Simulation summary

An aluminum-on-lanthanum substitution (Al(La)) in cubic La2O3 [Ia-3] (substitutional on Wyckoff letter d (multiplicity 24), surrounded by 6 oxygen atoms averaging 2.45 Å away) was studied in DFT (r2SCAN), where its number of unpaired electrons in the +2 charge state equals 0.0, its number of unpaired electrons in the 0 charge state equals 0.0, its number of unpaired electrons in the -1 charge state equals 1, its number of unpaired electrons in the -2 charge state equals 0.0 and its m_loc(Al), q = -1, PAW-sphere projection equals 0.00 μ_B.
An arsenic interstitial defect (As(i)) in Te1 Zn1 was studied in r2SCAN+rVV10 (remark: a lower state may be missing), where its number of unpaired electrons in the +1 charge state equals 0.0, its number of unpaired electrons in the 0 charge state equals 1 and its number of unpaired electrons in the -1 charge state equals 0.0.
Within DFT (r2SCAN), a lithium interstitial defect (Li(i)) in rhombohedral BaTiO3 [R3m] (remark: a lower state may be missing) is found to have a number of unpaired electrons in the +1 charge state of 0.0 and a number of unpaired electrons in the 0 charge state of 1.
A gold-on-zinc substitution (Au(Zn)) in Mg1 Se8 Zn7 [F-43m] (atomically ordered alloy, substitution at the 4b Wyckoff site, 4 neighbouring Se atoms, average site–Se distance 2.47 Å) was studied in DFT (r2SCAN), where its number of unpaired electrons in the 0 charge state equals 1 and its number of unpaired electrons in the -1 charge state equals 0.0.